Simulation summary

harmonic transition-state theory on rev-vdW-DF2 gives the reaction Ru(hfac)2* → Ru(CF3C(O)CC(CF3)O)(hfac)* + H* on Ru(0001) (hfac: hexafluoroacetylacetonate) (remark: this method missed its lab check on barriers) a log10(k1/s⁻¹), forward step, T = 200 °C of 1.2, a log10(k1/s⁻¹), forward step, T = 300 °C of 3.4, a log10(k1/s⁻¹), forward step, T = 400 °C of 5.0 and a base-10 logarithm of the per-site reverse rate constant in s⁻¹ at 300 °C and unit coverages of 3.0.
harmonic transition-state theory on RPBE//rev-vdW-DF2 predicts that *IrCl(CO) → *Ir(CO) + *Cl over Ir(111) has a log10(k1/s⁻¹), forward step, T = 200 °C of 6.5, a log10(k1/s⁻¹), forward step, T = 300 °C of 7.7, a log10(k1/s⁻¹), forward step, T = 400 °C of 8.6 and a base-10 logarithm of the per-site reverse rate constant in s⁻¹ at 300 °C and unit coverages of 10.7.
harmonic transition-state theory on RPBE//rev-vdW-DF2 predicts that the reaction Mo(Cp)* → Mo* + (Cp)* on Mo(110) precovered with 10.7 O per nm² (in-plane cell area 1.12 nm²) (remark: the layer has a lower arrangement that the search missed; the saddle has no imaginary mode on a rigid slab; the layer rearranges into a higher form than its reference, and a lower one may exist; DFT didn't follow the whole path) has a log10(k1/s⁻¹), forward step, T = 200 °C of -24.4, a log10(k1/s⁻¹), forward step, T = 300 °C of -18.0 and a log10(k1/s⁻¹), forward step, T = 400 °C of -13.6.
harmonic transition-state theory on RPBE//rev-vdW-DF2 gives *CCHCHCHCCHCH2CO → *CCHCHCHCCCH2CO + *H over Rh(211) a log10(k1/s⁻¹), forward step, T = 200 °C of 7.5, a log10(k1/s⁻¹), forward step, T = 300 °C of 8.5, a log10(k1/s⁻¹), forward step, T = 400 °C of 9.3 and a base-10 logarithm of the per-site reverse rate constant in s⁻¹ at 300 °C and unit coverages of 6.9.
harmonic transition-state theory on r2SCAN+rVV10//rev-vdW-DF2 predicts that the reaction CH3OH* → CH3O* + H* on Si-terminated tetragonal MoSi2(112) (remark: the same calculation in rev-vdW-DF2 missed its lab check on barriers) has a log10(k1/s⁻¹), forward step, T = 200 °C of 9.4, a log10(k1/s⁻¹), forward step, T = 300 °C of 10.0, a log10(k1/s⁻¹), forward step, T = 400 °C of 10.4, a base-10 logarithm of the per-site reverse rate constant in s⁻¹ at 300 °C and unit coverages of -3.1 and a log10 of the probability of reaction per surface impingement from the gas at 300 °C of -0.1.